First-principles data

We ran PET-OMat-S (machine-learned potential) on cubic CrFeSi$_{2}$ (Fm$\bar{3}$m, No. 225) and found that its shear modulus (Hill average) is 50.72 GPa, its Young's modulus (Hill average) is 139.5 GPa, its elastic constant C11 is 247.5 GPa, its elastic constant C12 is 154.7 GPa, its elastic constant C44 is 53.82 GPa and its Poisson's ratio (Hill average) is 0.375.
We ran r²SCAN on tetragonal Sc$_{4}$Pd$_{4}$SnPb (P4/mnc, No. 128) and found that its energy of formation is -0.87 eV per atom.
We ran GGA-PBEsol on tetragonal Ti$_{5}$CuNi$_{2}$ (P4$_{2}$/mmc, No. 131) and found that its bulk modulus is 147 GPa.
When orthorhombic NiSi (Pmmn, No. 59) is calculated with N12-SX, the theoretical band gap is 0.00 eV. Measurements on NiSi (Pnma) find a band gap of 0 eV (metallic, no gap).
When CdLa2MnO6 (R3) (R3 order with 43% unlike pairs) is calculated with HISS, the theoretical band gap is 4.27 eV.
We ran GGA-PBEsol on tetragonal Pb$_{5}$S$_{2}$SeTe$_{2}$ (I4mm, No. 107) (pressure: 2 GPa) and found that its volume is 28.5 Å³ per atom.
We ran GFN1-xTB (tight binding) on rhombohedral Sn$_{3}$Si$_{4}$Ge$_{7}$ (R3m, No. 160) (ordered, space group R3m, 29% unlike pairs) and found that its bulk modulus is 66 GPa.
When Zn2OS (Pmmn) is calculated with r²SCAN, the hole mass (harmonic mean over directions) is 0.596 m_e.